Calculated properties

crystal  space group  theory  ΔH_mix relative to AuCdSb (F-43m) and AgCdSb (F-43m) [meV atom⁻¹]
tetragonal Cd2AuAgSb2  P-4m2, no. 115  PET-OMAD-S (machine-learned potential)  3.859